Simulation summary

Task: estimate the Boltzmann equation in PET-MAD, on a structure that the potential relaxed and DFT didn't result for Tl2Ag2Mo9Se11 (C2/c) (temperature: 300).
Answer: relative coherence contribution to the lattice thermal conductivity at 300 K (BTE, machine-learned potential) 67.12 %, MLIP-BTE ratio of four-phonon to total scattering for heat-conducting modes at T = 300 K 13.0 %, cutoff MFP giving half of the total lattice thermal conductivity at 300 K by the BTE with a machine-learned force field 1.0 nm, a-axis lattice thermal conductivity at 300 K (BTE, machine-learned potential) 0.26 W m⁻¹ K⁻¹, κL along b at 300 K (BTE, MLIP) 0.23 W m⁻¹ K⁻¹ and κL,c(300 K) from MLIP + phonon BTE 0.33 W m⁻¹ K⁻¹